We ran PBE+rVV10L on InAlAsSb (space group P3m1) (+1.5% biaxial strain in the (10-10) plane) and found that its cell volume per atom is 30 Å³ per atom.